PdMn3S6 (C2/m) (temperature: 300) was studied in r2SCAN meta-GGA, where its four-phonon contribution to the total scattering rate of heat-carrying phonons at room temperature (BTE, r2SCAN) equals 14.4 % and its phonon mean-free-path at a normalised accumulated thermal conductivity of 0.5 at room temperature (Peierls–Boltzmann equation, r²SCAN) equals 9.6 nm.

WYN2 (P-1) (temperature: 300, grain: 20) was studied in r2SCAN meta-GGA, where its four-phonon contribution to the total scattering rate of heat-carrying phonons at room temperature (BTE, r2SCAN) equals 3.9 % and its phonon mean-free-path at a normalised accumulated thermal conductivity of 0.5 at room temperature (Peierls–Boltzmann equation, r²SCAN) equals 40.9 nm.

CrGeO4 (Cmmm) (temperature: 300) was studied in r2SCAN meta-GGA, where its four-phonon contribution to the total scattering rate of heat-carrying phonons at room temperature (BTE, r2SCAN) equals 3.1 %, its phonon mean-free-path at a normalised accumulated thermal conductivity of 0.5 at room temperature (Peierls–Boltzmann equation, r²SCAN) equals 38.9 nm and its r2SCAN isotope effect P = (κ_pure − κ_nat)/κ_nat on the lattice thermal conductivity at room temperature equals 2.38 %.

Within r2SCAN+rVV10, InGeTe (R-3m) (temperature: 300, grain: 1) is found to have a four-phonon contribution to the total scattering rate of heat-carrying phonons at room temperature (BTE, r2SCAN) of 17.2 % and a phonon mean-free-path at a normalised accumulated thermal conductivity of 0.5 at room temperature (Peierls–Boltzmann equation, r²SCAN) of 85.6 nm.

Within r2SCAN meta-GGA, SrC2O2N2 (Cc) (temperature: 300) is found to have a four-phonon contribution to the total scattering rate of heat-carrying phonons at room temperature (BTE, r2SCAN) of 17.5 % and a phonon mean-free-path at a normalised accumulated thermal conductivity of 0.5 at room temperature (Peierls–Boltzmann equation, r²SCAN) of 6.9 nm.

Within r2SCAN meta-GGA, Ag2Sr3O5 (I-4m2) (temperature: 300) is found to have a four-phonon contribution to the total scattering rate of heat-carrying phonons at room temperature (BTE, r2SCAN) of 14.3 % and a phonon mean-free-path at a normalised accumulated thermal conductivity of 0.5 at room temperature (Peierls–Boltzmann equation, r²SCAN) of 5.4 nm.

Within r2SCAN+rVV10, CdHg2Te3 (Imm2) (temperature: 300) is found to have a four-phonon contribution to the total scattering rate of heat-carrying phonons at room temperature (BTE, r2SCAN) of 42.8 %, a phonon mean-free-path at a normalised accumulated thermal conductivity of 0.5 at room temperature (Peierls–Boltzmann equation, r²SCAN) of 20.3 nm and an isotope effect P = κ_pure/κ_nat − 1 on the lattice thermal conductivity at room temperature in vdW-corrected r2SCAN of 0.15 %.

SiTe (R3m) (temperature: 300) was studied in r2SCAN+rVV10, where its four-phonon contribution to the total scattering rate of heat-carrying phonons at room temperature (BTE, r2SCAN) equals 10.5 % and its phonon mean-free-path at a normalised accumulated thermal conductivity of 0.5 at room temperature (Peierls–Boltzmann equation, r²SCAN) equals 29.2 nm.

Within r2SCAN meta-GGA, SrAs2P (P-1) (temperature: 300) is found to have a four-phonon contribution to the total scattering rate of heat-carrying phonons at room temperature (BTE, r2SCAN) of 8.8 % and a phonon mean-free-path at a normalised accumulated thermal conductivity of 0.5 at room temperature (Peierls–Boltzmann equation, r²SCAN) of 27.4 nm.

Within r2SCAN meta-GGA, ScIn3S6 (I41/amd) (temperature: 300) is found to have a four-phonon contribution to the total scattering rate of heat-carrying phonons at room temperature (BTE, r2SCAN) of 7.4 % and a phonon mean-free-path at a normalised accumulated thermal conductivity of 0.5 at room temperature (Peierls–Boltzmann equation, r²SCAN) of 71.1 nm.

Within r2SCAN meta-GGA, FeMnY2O6 (P21/c) (temperature: 300) is found to have a four-phonon contribution to the total scattering rate of heat-carrying phonons at room temperature (BTE, r2SCAN) of 5.4 % and a phonon mean-free-path at a normalised accumulated thermal conductivity of 0.5 at room temperature (Peierls–Boltzmann equation, r²SCAN) of 34.7 nm.

Ge5Te6 (R-3m) was studied in r2SCAN+D4, where its four-phonon contribution to the total scattering rate of heat-carrying phonons at room temperature (BTE, r2SCAN) equals 11.2 % and its phonon mean-free-path at a normalised accumulated thermal conductivity of 0.5 at room temperature (Peierls–Boltzmann equation, r²SCAN) equals 9.3 nm.

InY3O6 (Ia-3) (temperature: 300, grain: 20) was studied in r2SCAN meta-GGA, where its four-phonon contribution to the total scattering rate of heat-carrying phonons at room temperature (BTE, r2SCAN) equals 2.5 %.

Within r2SCAN meta-GGA, Y2SiTe (I41/amd) (temperature: 300) is found to have a four-phonon contribution to the total scattering rate of heat-carrying phonons at room temperature (BTE, r2SCAN) of 10.1 %, a phonon mean-free-path at a normalised accumulated thermal conductivity of 0.5 at room temperature (Peierls–Boltzmann equation, r²SCAN) of 41.4 nm and a r2SCAN isotope effect P = (κ_pure − κ_nat)/κ_nat on the lattice thermal conductivity at room temperature of 2.7 %.

Within r2SCAN+rVV10, Hf4PdC3 (P63/mmc) (temperature: 300, grain: 20) is found to have a four-phonon contribution to the total scattering rate of heat-carrying phonons at room temperature (BTE, r2SCAN) of 5.5 % and a phonon mean-free-path at a normalised accumulated thermal conductivity of 0.5 at room temperature (Peierls–Boltzmann equation, r²SCAN) of 22.0 nm.

Within r2SCAN+rVV10, V3Mn2O8 (P63mc) (temperature: 300) is found to have a four-phonon contribution to the total scattering rate of heat-carrying phonons at room temperature (BTE, r2SCAN) of 3.4 % and a phonon mean-free-path at a normalised accumulated thermal conductivity of 0.5 at room temperature (Peierls–Boltzmann equation, r²SCAN) of 24.9 nm.

Ag2HgSnTe4 (I-4) (temperature: 300) was studied in r2SCAN+rVV10, where its four-phonon contribution to the total scattering rate of heat-carrying phonons at room temperature (BTE, r2SCAN) equals 37.9 % and its phonon mean-free-path at a normalised accumulated thermal conductivity of 0.5 at room temperature (Peierls–Boltzmann equation, r²SCAN) equals 15.9 nm.

CaAsP2 (P-1) (temperature: 300) was studied in r2SCAN meta-GGA, where its four-phonon contribution to the total scattering rate of heat-carrying phonons at room temperature (BTE, r2SCAN) equals 7.7 %, its phonon mean-free-path at a normalised accumulated thermal conductivity of 0.5 at room temperature (Peierls–Boltzmann equation, r²SCAN) equals 21.6 nm and its r2SCAN isotope effect P = (κ_pure − κ_nat)/κ_nat on the lattice thermal conductivity at room temperature equals 0.4 %.

Within r2SCAN meta-GGA, CaFeO2 (P-421m) (temperature: 300) is found to have a four-phonon contribution to the total scattering rate of heat-carrying phonons at room temperature (BTE, r2SCAN) of 8.0 % and a phonon mean-free-path at a normalised accumulated thermal conductivity of 0.5 at room temperature (Peierls–Boltzmann equation, r²SCAN) of 19.0 nm.

Within r2SCAN meta-GGA, TaMn2Se6 (C2/m) (temperature: 300) is found to have a four-phonon contribution to the total scattering rate of heat-carrying phonons at room temperature (BTE, r2SCAN) of 9.4 % and a phonon mean-free-path at a normalised accumulated thermal conductivity of 0.5 at room temperature (Peierls–Boltzmann equation, r²SCAN) of 11.1 nm.

Within r2SCAN meta-GGA, Tc2TiSb (Fm-3m) (temperature: 300) is found to have a four-phonon contribution to the total scattering rate of heat-carrying phonons at room temperature (BTE, r2SCAN) of 8.8 % and a phonon mean-free-path at a normalised accumulated thermal conductivity of 0.5 at room temperature (Peierls–Boltzmann equation, r²SCAN) of 38.4 nm.

Within r2SCAN meta-GGA, AgSbTe (Pnma) (temperature: 300) is found to have a four-phonon contribution to the total scattering rate of heat-carrying phonons at room temperature (BTE, r2SCAN) of 26.6 %, a phonon mean-free-path at a normalised accumulated thermal conductivity of 0.5 at room temperature (Peierls–Boltzmann equation, r²SCAN) of 44.5 nm and a r2SCAN isotope effect P = (κ_pure − κ_nat)/κ_nat on the lattice thermal conductivity at room temperature of 0.2 %.

Within r2SCAN+rVV10, Gd4Te7 (P2) (temperature: 300) is found to have a four-phonon contribution to the total scattering rate of heat-carrying phonons at room temperature (BTE, r2SCAN) of 7.0 % and a phonon mean-free-path at a normalised accumulated thermal conductivity of 0.5 at room temperature (Peierls–Boltzmann equation, r²SCAN) of 14.2 nm.

SnBeCu2Te4 (I-42m) (temperature: 300) was studied in r2SCAN meta-GGA, where its four-phonon contribution to the total scattering rate of heat-carrying phonons at room temperature (BTE, r2SCAN) equals 13.7 % and its phonon mean-free-path at a normalised accumulated thermal conductivity of 0.5 at room temperature (Peierls–Boltzmann equation, r²SCAN) equals 236.7 nm.

GaZnAgS3 (I-42d) (temperature: 300) was studied in r2SCAN meta-GGA, where its four-phonon contribution to the total scattering rate of heat-carrying phonons at room temperature (BTE, r2SCAN) equals 20.7 % and its phonon mean-free-path at a normalised accumulated thermal conductivity of 0.5 at room temperature (Peierls–Boltzmann equation, r²SCAN) equals 69.5 nm.

Within r2SCAN meta-GGA, sodalite-type Al6Ca4O12Te is found to have a four-phonon contribution to the total scattering rate of heat-carrying phonons at room temperature (BTE, r2SCAN) of 20.0 %.

CrLiBr4 (P2/c) (temperature: 300) was studied in r2SCAN+rVV10, where its four-phonon contribution to the total scattering rate of heat-carrying phonons at room temperature (BTE, r2SCAN) equals 8.9 % and its phonon mean-free-path at a normalised accumulated thermal conductivity of 0.5 at room temperature (Peierls–Boltzmann equation, r²SCAN) equals 22.4 nm.

Y2PbTe (P4/mmm) (temperature: 300) was studied in r2SCAN+rVV10, where its four-phonon contribution to the total scattering rate of heat-carrying phonons at room temperature (BTE, r2SCAN) equals 12.0 % and its phonon mean-free-path at a normalised accumulated thermal conductivity of 0.5 at room temperature (Peierls–Boltzmann equation, r²SCAN) equals 55.9 nm.

chalcopyrite SnCdAs2 (temperature: 300) was studied in r2SCAN meta-GGA, where its four-phonon contribution to the total scattering rate of heat-carrying phonons at room temperature (BTE, r2SCAN) equals 19.5 % and its phonon mean-free-path at a normalised accumulated thermal conductivity of 0.5 at room temperature (Peierls–Boltzmann equation, r²SCAN) equals 242.3 nm.

Within r2SCAN meta-GGA, Sc2SiTe (I41/amd) (temperature: 300) is found to have a four-phonon contribution to the total scattering rate of heat-carrying phonons at room temperature (BTE, r2SCAN) of 7.3 % and a phonon mean-free-path at a normalised accumulated thermal conductivity of 0.5 at room temperature (Peierls–Boltzmann equation, r²SCAN) of 45.1 nm.

Pt3Se4 (R-3m) was studied in r2SCAN+D4, where its four-phonon contribution to the total scattering rate of heat-carrying phonons at room temperature (BTE, r2SCAN) equals 5.0 % and its phonon mean-free-path at a normalised accumulated thermal conductivity of 0.5 at room temperature (Peierls–Boltzmann equation, r²SCAN) equals 72.3 nm.

Within r2SCAN meta-GGA, Ni2SbTe (P-6m2) (temperature: 300) is found to have a four-phonon contribution to the total scattering rate of heat-carrying phonons at room temperature (BTE, r2SCAN) of 11.3 % and a phonon mean-free-path at a normalised accumulated thermal conductivity of 0.5 at room temperature (Peierls–Boltzmann equation, r²SCAN) of 9.5 nm.